At the GGA-PBEsol level, a foreign Co atom on the (111) crystal face of iridium (Ir) [Fm-3m] (vicinal (332) face without reconstruction, 12.5 Å terraces separated by close-packed B ledges (triangular microfacets), one Co solute per 8.1 Å of ledge, replacing an outermost-layer Ir atom at the centre of the terrace) shows a height above the unrelaxed terrace of -0.14 Å and a shortest Co-Ir distance of 2.60 Å.